First-principles data

Calculations on ferroelectric t-PbTiO$_3$(001) (P4mm) between (001)-oriented gold plates with no voltage across them (thickness 16 cation planes, terminated by TiO$_2$ at the lower and PbO at the upper interface, face-centered cubic gold strained to match the film, abrupt junctions, single domain, P spontaneously reversed to point to the top electrode) with HSE06 band edges on the r2SCAN+rVV10 line-up (remark: this method missed its lab check; the electrode is strained by up to 5.7%) yield an electron barrier (interface that the polarization points away from) of 1.66 eV, an electron barrier (interface that the polarization points toward) of 0.93 eV, a hole barrier (interface that the polarization points away from) of 1.23 eV and a hole barrier (interface that the polarization points toward) of 1.96 eV.

Calculations on a wurtzite Al$_{0.67}$Sc$_{0.33}$N(0001) thin-film capacitor with its top and bottom W(110) electrodes shorted together (thickness 10 cation layers, zigzag-chain ordering of the minority cation, bcc-W strained to the film's in-plane lattice, single domain, abrupt interfaces) with r2SCAN+rVV10 (remark: the same calculation in HSE06 missed its lab check) yield an electron barrier (interface that the polarization points away from) of 0.97 eV, an electron barrier (interface that the polarization points toward) of 1.49 eV, a hole barrier (interface that the polarization points away from) of 2.37 eV and a hole barrier (interface that the polarization points toward) of 1.84 eV.